DFT results

* Mo adatom at a close-packed step on Mo(110) with Ti at alternate step-edge sites: transition-state theory on r2SCAN+rVV10 with PBEsol's prefactor (remark: this method missed its lab check on barriers; the adatom is metastable, as it's lower once it enters or rearranges the surface; the slab's magnetism may be an artefact; the added element's arrangement is assumed) rate per path of hopping along the step's foot (25 °C) 1.1 s⁻¹, rate per path of hopping along the step's foot (100 °C) 340 s⁻¹, rate per path of hopping along the step's foot (250 °C) 230000 s⁻¹, rate per path of hopping along the step's foot (400 °C) 8.6e+06 s⁻¹
* Ru monomer at a B step, the kind with triangular microfacets, on Ru(0001): transition-state theory on RPBE with PBEsol's prefactor (remark: the same calculation in r2SCAN+rVV10 missed its lab check on barriers; functionals disagree on its spin) rate per path of hopping along the step's foot (25 °C) 200 s⁻¹, rate per path of hopping along the step's foot (100 °C) 19000 s⁻¹, rate per path of hopping along the step's foot (250 °C) 3.3e+06 s⁻¹, rate per path of hopping along the step's foot (400 °C) 5.9e+07 s⁻¹
* a single Co adatom at a B step (with a triangular microfacet) of Cu(111): transition-state theory on r2SCAN+rVV10 (remark: this method missed its lab check on barriers) rate per path of hopping along the step's foot (25 °C) 2.9e+06 s⁻¹, rate per path of hopping along the step's foot (100 °C) 4.6e+07 s⁻¹, rate per path of hopping along the step's foot (250 °C) 1e+09 s⁻¹, rate per path of hopping along the step's foot (400 °C) 5.9e+09 s⁻¹
* Cu monomer at a close-packed step on Ag(100): transition-state theory on r2SCAN+rVV10 (remark: this method missed its lab check on barriers) rate per path of hopping along the step's foot (25 °C) 150000 s⁻¹, rate per path of hopping along the step's foot (100 °C) 4.7e+06 s⁻¹, rate per path of hopping along the step's foot (250 °C) 2.3e+08 s⁻¹, rate per path of hopping along the step's foot (400 °C) 2.1e+09 s⁻¹
* single Rh adatom at a B-type step on Rh(111) with Mn in every other edge site: transition-state theory on PBEsol (remark: the same calculation in r2SCAN+rVV10 missed its lab check on barriers; the adatom is metastable, as it's lower once it enters or rearranges the surface; the added element's arrangement is assumed) rate per path of hopping along the step's foot (25 °C) 2500 s⁻¹, rate per path of hopping along the step's foot (100 °C) 140000 s⁻¹, rate per path of hopping along the step's foot (250 °C) 1.4e+07 s⁻¹, rate per path of hopping along the step's foot (400 °C) 1.9e+08 s⁻¹
* single copper adatom at the B-type step edge, with its triangular microfacet, on iridium (111): transition-state theory on r2SCAN+rVV10 (remark: this method missed its lab check on barriers; the program warned about an electronic state) rate per path of hopping along the step's foot (25 °C) 1300 s⁻¹, rate per path of hopping along the step's foot (100 °C) 97000 s⁻¹, rate per path of hopping along the step's foot (250 °C) 1.3e+07 s⁻¹, rate per path of hopping along the step's foot (400 °C) 1.9e+08 s⁻¹
* Ta monomer at a close-packed step on W(110): transition-state theory on r2SCAN+rVV10 (remark: this method missed its lab check on barriers; the slab's magnetism may be an artefact) rate per path of hopping along the step's foot (25 °C) 0.059 s⁻¹, rate per path of hopping along the step's foot (100 °C) 31 s⁻¹, rate per path of hopping along the step's foot (250 °C) 39000 s⁻¹, rate per path of hopping along the step's foot (400 °C) 2e+06 s⁻¹
* a single Au adatom at an A step (with a square microfacet) of Au(111): transition-state theory on PBEsol with r2SCAN+rVV10's prefactor (remark: the same calculation in r2SCAN+rVV10 missed its lab check on barriers) rate per path of hopping along the step's foot (25 °C) 3000 s⁻¹, rate per path of hopping along the step's foot (100 °C) 190000 s⁻¹, rate per path of hopping along the step's foot (250 °C) 2.1e+07 s⁻¹, rate per path of hopping along the step's foot (400 °C) 2.9e+08 s⁻¹
* a single Ru adatom at a B step (with a triangular microfacet) of Ni(111): transition-state theory on RPBE (remark: the same calculation in r2SCAN+rVV10 missed its lab check on barriers; the adatom is metastable, as it's lower once it enters or rearranges the surface) rate per path of hopping along the step's foot (25 °C) 69000 s⁻¹, rate per path of hopping along the step's foot (100 °C) 2.2e+06 s⁻¹, rate per path of hopping along the step's foot (250 °C) 1.1e+08 s⁻¹, rate per path of hopping along the step's foot (400 °C) 9.6e+08 s⁻¹
* single Ni adatom at a type-A step edge (square microfacet) of Co(0001): transition-state theory on RPBE (remark: the same calculation in r2SCAN+rVV10 missed its lab check on barriers) rate per path of hopping along the step's foot (25 °C) 160000 s⁻¹, rate per path of hopping along the step's foot (100 °C) 5e+06 s⁻¹, rate per path of hopping along the step's foot (250 °C) 2.5e+08 s⁻¹, rate per path of hopping along the step's foot (400 °C) 2.2e+09 s⁻¹
* Al/Al(100), single adatom at a close-packed step: transition-state theory on r2SCAN+rVV10 (remark: this method missed its lab check on barriers) rate per path of hopping along the step's foot (25 °C) 2.7e+07 s⁻¹, rate per path of hopping along the step's foot (100 °C) 3.1e+08 s⁻¹, rate per path of hopping along the step's foot (250 °C) 5.2e+09 s⁻¹, rate per path of hopping along the step's foot (400 °C) 2.5e+10 s⁻¹